Simulation summary

binary-encounter-Bethe (BEB) theory on G0W0 levels//ωB97X-D3(BJ) predicts that gaseous MoCpF2 (name: (cyclopentadienyl)difluoromolybdenum) (remark: not checked against measurements; a ground state's spin is unsure) has an electron-impact ionisation rate coefficient for Maxwellian electrons at kT = 2 eV of 5.5e-16 m³/s, an electron-impact ionisation rate coefficient for Maxwellian electrons at kT = 3 eV of 3.9e-15 m³/s, an electron-impact ionisation rate coefficient for Maxwellian electrons at kT = 5 eV of 2.4e-14 m³/s and an electron-impact ionisation rate coefficient for Maxwellian electrons at kT = 10 eV of 1.2e-13 m³/s. binary-encounter-Bethe (BEB) theory on G0W0 levels//ωB97X-D3(BJ) predicts that gaseous WF3Cl (name: chlorotrifluorotungsten) (remark: not checked against measurements; a ground state's spin is unsure) has an electron-impact ionisation rate coefficient for Maxwellian electrons at kT = 2 eV of 2.2e-16 m³/s, an electron-impact ionisation rate coefficient for Maxwellian electrons at kT = 3 eV of 1.7e-15 m³/s, an electron-impact ionisation rate coefficient for Maxwellian electrons at kT = 5 eV of 1.2e-14 m³/s and an electron-impact ionisation rate coefficient for Maxwellian electrons at kT = 10 eV of 6.5e-14 m³/s.